DFT results

According to rigid-ion Morse (force field), TiSiO4 (P2) (remark: without LO-TO splitting) has a highest-frequency Γ mode without LO–TO splitting of 1028 cm-1.
At the DFT (r2SCAN) level, Na8VO6 (P1) shows a maximum local spin moment of 0.940 μ_B.
According to DFT-PBE, ordered AgCd0.5Mg0.5 (P4/mmm) has a formation enthalpy of -0.16 eV/atom.
According to GFN1-xTB (tight binding), zinc-blende GeC (F-43m) (+2.4% uniaxial strain along [111]) has a volume per atom of 12.6 A^3/atom.
At the rVV10 level, FePS3 (C2/m) ((001) in-plane biaxial strain of +2.25%, no out-of-plane cell relaxation) shows a magnetization M of 0.80 μB/atom.
At the DFT (r2SCAN) level, Be5Hf (P6/mmm) shows a volume per atom of 10.1 A^3/atom.
According to PET-OMat-S (machine-learned potential), Fe2CoNiB4 (Pm) ((001) in-plane biaxial strain of -1%) has an elastic strain energy of 2.035 meV/atom and an average in-plane stress (tensile positive) of -4.168 GPa.
According to PBE+U, a 2D sheet of CoCl2 (uniaxial strain of +1% in the sheet plane, transverse to the shortest primitive vector) has an IP of 7.42 eV.
According to DFT-PBEsol, a 2D sheet of BSb has an IP of 4.57 eV.
At the DFT-PBEsol level, CoRuCuAl (I-4m2) shows a formation enthalpy of -0.08 eV/atom.
At the r2SCAN+rVV10 level, GeSi7C8 (R3m) (+1.6% biaxial strain in the (0001) plane) shows a m_h* (harmonic average over directions) of 0.628 m0, an elastic strain energy of 9.875 meV/atom and an average in-plane stress (tensile positive) of 9.126 GPa.
At the PET-OMat-S (machine-learned potential) level, ordered LiGa0.5Al0.5Ge (F-43m) shows a formation enthalpy of -0.29 eV/atom.